Calculated properties

crystal & system & functional & result \\
\hline
Zn substituting for one Si atom at a depth of 2.6 Å in Si/Ti-terminated Ti$_5$Si$_3$(0001) & - & rev-vdW-DF2 & height h of Zn above the top atoms of the bare surface -2.57 Å; shift of Zn from its lattice site 0.03 Å; shortest Zn–Ti distance 2.61 Å; shortest Zn–Si distance 2.96 Å; Bader charge on Zn -1.24 e; maximum host-atom displacement 0.07 Å \\
Zn-substituted C54-TiSi$_2$(131) (one Ti site, 2.8 Å below the Si/Ti-terminated surface) & axis convention a < b < c & rev-vdW-DF2 & height h of Zn above the top atoms of the bare surface -2.90 Å; shift of Zn from its lattice site 0.08 Å; shortest Zn–Si distance 2.58 Å; shortest Zn–Ti distance 3.14 Å; Bader charge on Zn 0.17 e; maximum host-atom displacement 0.45 Å \\
single Zn-for-Sc substitution in the terminating Sc plane of ScSi(010) & b > a > c & rev-vdW-DF2 & height h of Zn above the top atoms of the bare surface -0.35 Å; shift of Zn from its lattice site 0.35 Å; shortest Zn–Si distance 2.67 Å; shortest Zn–Sc distance 2.91 Å; Bader charge on Zn 0.12 e; maximum host-atom displacement 0.06 Å \\